Calculations on Y2CuIn [Fm-3m] with DFT-r2SCAN yield a lowest optical phonon at the zone centre (negative if imaginary) of 48.35 cm⁻¹.